{"compound": "Ga3 Pd2 Rh1 Sc3", "space_group": "P-62m", "method": "r²SCAN", "compression modulus [GPa]": 122}
{"compound": "Mg4Pd2Zn3", "space_group": "P-3m1", "method": "r²SCAN", "mean atomic volume [A^3/atom]": 16.2}